Computed values

Task: estimate the r²SCAN+rVV10 result for Ba13B66 (No. 38).
Answer: elongation of the equilibrium shape 1.01, flatness of the equilibrium shape 8.11, share of the equilibrium shape on its main form of face 82 %, mean surface energy of the equilibrium shape 0.62 J/m² and sphericity of the equilibrium shape 0.49

As measured, Mg (P63/mmc) has a mean surface energy of 0.79 J/m².
Task: estimate the r²SCAN+rVV10 result for hcp Mg (P63/mmc).
Answer: elongation of the equilibrium shape 1, flatness of the equilibrium shape 1.07, share of the equilibrium shape on its main form of face 48 %, mean surface energy of the equilibrium shape 0.79 J/m², formation energy of a 5 nm particle 0.138 eV per atom and sphericity of the equilibrium shape 0.94